Simulation summary

Within HSE, the Ta-Ba pair (Ta_{Hf}–Ba_{Hf}) in monoclinic HfO2 (P21/c) is found to have a binding energy Eb for EF at midgap (energy released on pairing) of 0.66 eV and a binding energy Eb for EF at the CBM (energy released on pairing) of -0.20 eV.